- OH-terminated amorphous InGaZnO<sub>4</sub> (6.9 OH nm⁻²), band of the symmetric In-O stretch of OH bonded to In and Zr (mixed with the Zr-O stretch of OH bonded to In and Zr; antisymmetric Zn-O stretch of O bonded to two Zn and Zr; one mode per cell) at the reacting site after the step O-ZrCl3* + H2O → O-ZrCl2(OH)* + HCl (earlier: ZrCl4 binds at O-H and loses Cl as HCl), 1.2 nm² cell: DFT (PBEsol) (remark: one small patch, and a learned potential made the glass; other bonds also changed, which the equation doesn't show; the product may have lower forms) mean internuclear distance r of the bonds taking part in the stretch 2.197 Å
- OH-terminated amorphous HfO<sub>2</sub> (6.7 OH nm⁻²), band of the O-H stretch of weakly hydrogen-bonded OH bonded to two Hf (one mode per cell) at the reacting site after the step O-H* + SiMe3(NMe2) → O-SiMe3* + HNMe2, 1.2 nm² cell: rev-vdW-DF2 (remark: one small patch, and a learned potential made the glass; the product may have lower forms) mean internuclear distance r of the bonds taking part in the stretch 0.971 Å
- OH/H-terminated Si(100)-(2×1) (one of each per dimer, all OH on the same side of the dimer row), band of the symmetric Mo-O stretch of O bonded to Mo and Si (mixed with the Si-O stretch of O bonded to Mo and Si; one mode per cell) at the reacting site after the step O-H* + O-MoO2Cl* → (O)2MoO2* + HCl (earlier: MoO2Cl2 binds at O-H and loses Cl as HCl), 1.2 nm² cell: r2SCAN+rVV10 (remark: the product may have lower forms) mean internuclear distance r of the bonds taking part in the stretch 1.888 Å, longitudinal interatomic force constant (Cartesian IFC) of the bond 19.8 eV/Å², weight of the assigned motion in the band 66 %
- β-Si<sub>3</sub>N<sub>4</sub>(0001) surface terminated with 6.0 NH<sub>2</sub> and 6.0 NH per nm², band of the N-H stretch of hydrogen-bonded NH2 bonded to Si (the higher in wavenumber of 2 such; one mode per cell) at the reacting site after the step N-Hf(NH2)(NMe2)2* + NH3 → N-Hf(NH2)2(NMe2)* + HNMe2 (earlier: Hf(NMe2)4 binds at N-H and loses NMe2 as HNMe2, then NH3 replaces the grafted group's NMe2 with NH2, releasing HNMe2), 1.5 nm² cell: r2SCAN+rVV10 (remark: the product may have lower forms) mean internuclear distance r of the bonds taking part in the stretch 1.012 Å, longitudinal interatomic force constant (Cartesian IFC) of the bond 41.3 eV/Å², H···N hydrogen-bond length 2.14 Å
- α-cristobalite SiO2(101) with 4.9 single silanols per nm², band of the O-H stretch of weakly hydrogen-bonded OH bonded to Si (the lower in wavenumber of 2 such; one mode per cell) at the reacting site before the step O-HfI3* + H2S → O-HfI2(SH)* + HI (earlier: HfI4 binds at O-H and loses I as HI), 1.6 nm² cell: rev-vdW-DF2 mean internuclear distance r of the bonds taking part in the stretch 0.982 Å
- hydroxylated (1-102) face of α-Al<sub>2</sub>O<sub>3</sub> with 4.1 singly coordinated and 4.1 multiply coordinated OH groups per nm², band of the symmetric Si-C stretch of CH3 bonded to Si (one mode per cell) at the reacting site after the step O-H* + SiMe3(NMe2) → O-SiMe3* + HNMe2, 1.2 nm² cell: DFT (PBEsol) (remark: the product may have lower forms) mean internuclear distance r of the bonds taking part in the stretch 1.872 Å
- adsorbate-free Pt(111), band of the antisymmetric Ru-O stretch of O bonded to Pt and Ru (one mode per cell) at the reacting site after the step RuO4 → RuO3* + O*, 1.1 nm² cell: DFT (PBEsol) (remark: the product may have lower forms) mean internuclear distance r of the bonds taking part in the stretch 1.779 Å
- adsorbate-free Ru(0001), band of the Ru-C stretch of CH bonded to two C, Pt and Ru (mixed with the skeletal bend at CH bonded to two C, Pt and Ru; 2 modes per cell) at the reacting site after the step Pt(MeCp)Me3 → C9H15Pt* + H* (Pt(MeCp)Me3 dissociates at a C-H bond of the ring's methyl), 1.0 nm² cell: rev-vdW-DF2 (remark: the product may have lower forms) mean internuclear distance r of the bonds taking part in the stretch 2.244 Å
- ZrO<sub>2</sub>(-111) (monoclinic, clean surface), band of the C-H stretch of CH3 bonded to N (the lower in wavenumber of 2 such; one mode per cell) at the reacting site after the step SiMe3(NMe2) → SiMe3* + NMe2*, 1.3 nm² cell: r2SCAN+rVV10 (remark: the product may have lower forms) mean internuclear distance r of the bonds taking part in the stretch 1.121 Å, longitudinal interatomic force constant (Cartesian IFC) of the bond 23.1 eV/Å²